{"formula": "amorphous SiO2 with 4.1 OH per nm²", "case": "band of the bend of OH bonded to Si (the higher in wavenumber of 2 such; one mode per cell) at the reacting site before the step O-H* + SiMe3Cl → O-SiMe3* + HCl, 1.5 nm² cell", "xc": "rev-vdW-DF2", "remark": "not checked against measurements; one small patch, and a learned potential made the glass", "out-of-plane IR intensity per cell [km/mol]": 12}
{"formula": "A-type La₂O₃", "case": "Sn_La, net spin moment: 0 μB for charge +1, 1 μB for charge 0, metastable defect configuration for charge 0", "xc": "HISS", "remark": "one charge is never the lowest (negative U); one vibration describes it poorly; the host also self-traps holes; such values missed their lab check", "photoluminescence linewidth at 0 K for recombination of a valence-band hole with the defect in charge state 0 [eV]": 0.42}